{"compound": "orthorhombic Hf2SbZr", "space_group": "Cmcm", "method": "r²SCAN", "formation energy [eV/atom]": -0.5}